DFT results

1. fluorinated α-Al$_{2}$O$_{3}$(1-102) (8.2 terminal + 8.2 bridging F nm⁻²), recoil ejection of AlF3 from the surface, E$_{kick}$ = 9.952 eV away from the surface along its normal, on AlF$_{3}$ as a whole incl. bridging ligands, single run, 3 Al-O and 4 F-Al anchoring bonds, Al 1.57 Å below the topmost atom, 1.22 nm² cell, 0 K: r2SCAN molecular dynamics (remark: may be off, as the trajectory didn't conserve energy well) outward z-displacement of AlF$_{3}$ at time 159.21 fs 3.53 Å, outward z-displacement of AlF$_{3}$ at time 201.02 fs 4.02 Å, outward z-displacement of AlF$_{3}$ at time 248.85 fs 4.51 Å